compound; space group; case; method; mean electron effective mass [m_e]
Ta2S5; No. 59; -; DFT (r2SCAN); 0.76
In2GaAlS5O; Cm; -2.4% uniaxial strain along [010]; mBJ; 0.26